[BEEF-vdW] Hg3S2Se (Cmc21), (010) surface, 10.9 Å film (remark: doubtful: it includes the strain energy of another functional's geometry): γ_surf = 0.18 J/m2